DFT results

r²SCAN run on Be8NiB (R3m, rhombohedral) finished: volumetric mass density = 2.99 g/cm³, atomization energy per atom = 4.16 eV/atom, electronic density of states at the Fermi level N(EF) = 0.17 per eV per atom
r2SCAN+U run on Mg3NiO4 (Pm-3m) finished: volumetric mass density = 4.38 g/cm³, E_hull (compound itself excluded from the hull) = -6 meV/atom
r2SCAN+U run on MnMo2O7 (R-3) finished: volumetric mass density = 3.04 g/cm³, E_hull (compound itself excluded from the hull) = 30 meV/atom
r²SCAN run on GaAgLa (Imm2, orthorhombic) finished: volumetric mass density = 7.43 g/cm³, E_hull (compound itself excluded from the hull) = -5 meV/atom, atomization energy per atom = 3.78 eV/atom, electronic density of states at the Fermi level N(EF) = 0.44 per eV per atom
PBE run on Pb3O2(SeO3) (Cmc21) finished: volumetric mass density = 6.48 g/cm³, E_hull (compound itself excluded from the hull) = 30 meV/atom, atomization energy per atom = 4.05 eV/atom; vs measured: Pb3O2(SeO3) (tetragonal): density 7.91 g/cm³ (calculated from X-ray cell)
r2SCAN+U run on FeNaO2 (C2, monoclinic) finished: volumetric mass density = 3.35 g/cm³, E_hull (compound itself excluded from the hull) = 40 meV/atom; vs measured: FeNaO2 (phase not stated): density 4.05 g/cm³
r²SCAN run on TiAlKO4 (I-4, tetragonal) finished: volumetric mass density = 2.43 g/cm³, E_hull (compound itself excluded from the hull) = 44 meV/atom, atomization energy per atom = 5.94 eV/atom
r²SCAN run on WReO4 (P21) finished: volumetric mass density = 10.97 g/cm³, atomization energy per atom = 6.33 eV/atom, electronic density of states at the Fermi level N(EF) = 0.175 per eV per atom
r²SCAN run on BaSrHf2O6 (Pmc21) finished: volumetric mass density = 7.95 g/cm³, E_hull (compound itself excluded from the hull) = 11 meV/atom, atomization energy per atom = 7.00 eV/atom
r²SCAN run on ThRu4Sb12 (Im-3) finished: volumetric mass density = 8.61 g/cm³, E_hull (compound itself excluded from the hull) = -11 meV/atom, atomization energy per atom = 4.00 eV/atom
r2SCAN+U run on FeAgCl6 (P2/m, monoclinic) finished: volumetric mass density = 3.09 g/cm³, E_hull (compound itself excluded from the hull) = 43 meV/atom
r²SCAN run on CuMg2 (Fddd, orthorhombic) finished: volumetric mass density = 3.50 g/cm³, E_hull (compound itself excluded from the hull) = -32 meV/atom, atomization energy per atom = 2.53 eV/atom, electronic density of states at the Fermi level N(EF) = 0.28 per eV per atom